Simulation summary

Calculations on Ba2CdSeO6 (Fm-3m) with sX-LDA yield a reflectance (589 nm) of 14.44 %, a refractive index at 589 nm of 2.226, a 589 nm extinction coefficient of 0.026, a refractive index at 193 nm of 2.260 and a 193 nm extinction coefficient of 0.256. Calculations on TaSiCSn (Pmm2) (at the lattice parameters of PbSiCSn) with DFT-r2SCAN yield a reflectance (589 nm) of 38.95 %, a refractive index at 589 nm of 2.686, a 589 nm extinction coefficient of 2.003, a refractive index at 193 nm of 1.515 and a 193 nm extinction coefficient of 2.116.